{"compound": "InGaZnO4", "space_group": "P2/m", "system": "Sn on Ga's site next to interstitial F, Ga and Zn ordered in rows, charge +1, spin 1/2, about Cs symmetry, nucleus: In with 6 O at 2.16 to 2.26 Å, 5.15 Å from the atom with the most spin", "method": "DD-PBE0 on HSE06 geometries", "¹¹⁵In nuclear quadrupole coupling constant [MHz]": 209, "∫(ρ↑ − ρ↓) dV over the atom's Voronoi cell [electrons]": -0.001}
{"compound": "bixbyite In2O3", "system": "Fe_In defect, charge +1, spin 2, on the In site with 6 O at a mean 2.19 Å, about C2 symmetry, nucleus: In with 6 O at 2.12 to 2.39 Å, 3.85 Å from the atom with the most spin, mean of 2 alike", "method": "r²SCAN on HSE06 geometries", "¹¹⁵In nuclear quadrupole coupling constant [MHz]": 239, "∫(ρ↑ − ρ↓) dV over the atom's Voronoi cell [electrons]": 0.003}